Simulation summary

Within hybrid DFT (HSE06), Ni on the Pt site in RuPtAl2 in #123 (1/8 substitution) is found to have a DOS within ~0.4 eV of E_F of 0.124 states/eV per atom.
Within r2SCAN+D3(BJ), P on the S site (next to 3 Ti) in TiMoS2Se2 in #156 (1/8 substitution) is found to have a DOS within ~0.4 eV of E_F of 0.194 states/eV per atom.